Crystal; System; Functional; Remark; log10 of the ratio of the uptake rate on W(110) to that on Si₃N₄ at 150 °C; log10 of the ratio of the uptake rate on W(110) to that on Si₃N₄ at 250 °C; log10 of the ratio of the uptake rate on W(110) to that on Si₃N₄ at 350 °C
adsorbate-free W(110) against non-crystalline Si₃N₄ with 4.3 NH₂ and 4.3 NH per square nanometre; "initial uptake of tetraisopropoxohafnium after the inhibitor (dimethylamino)trimethylsilane (100 Pa; a full layer wherever it stays), precursor pressure at the surface 10 Pa"; transition-state theory on optB88-vdW//r2SCAN+rVV10 (no better than guessing on published processes); "r2SCAN+rVV10 missed its lab check on sticking probabilities; first steps on ideal surfaces, not a film's selectivity; one patch of a glass that a learned potential made; the slab has a lower form; this approach missed its lab check on selectivity; uptake on W(110) may be too high"; -12.9; -12.4; -11.8